First-principles data

Task: estimate the rev-vdW-DF2 result for the reaction NbI5* + SiI3* → NbI4* + SiI4* on Si-terminated NbSi2(10-12) (remark: this method missed its lab check; close to its periodic image, so may depend on the cell's size; further bonds break past the saddle).
Answer: transition-state energy relative to the separately adsorbed reactants 0.63 eV